Calculated properties

At the r²SCAN+rVV10 level, amorphous Al0.54Ba0.25Si0.16B0.05Ox (remark: a learned potential made the glass; this method failed its lab check; its conductivities tend to be low) shows an Allen–Feldman κ at 600 K of 0.811 W/m·K.